{"compound": "Pd2BC2", "space_group": "#139", "method": "PET-OMat-S (machine-learned potential)", "E_f [eV/atom]": 0.74}
{"compound": "Re3MoTe8", "space_group": "#6", "method": "PET-OMat-S (machine-learned potential)", "remark": "doubtful: it includes the strain energy of another functional's geometry", "E_f [eV/atom]": -0.04}